cubic CrRb₃Te₄ [I4̄3m, No. 217] (-0.5% (001) biaxial strain) was studied in DFT-HSE06, where its max. atomic spin moment m_s equals 2.932 μB.